First-principles data

Q: What does G0W0@r2SCAN, with spin-orbit coupling where it matters, at 300 K give for palladium thiophosphate (Pd₃P₂S₈) [P3̄m1, No. 164] (start: r²SCAN, carriers: holes)?
A: The density-of-states mass of the holes by G0W0 is 3.06 mₑ.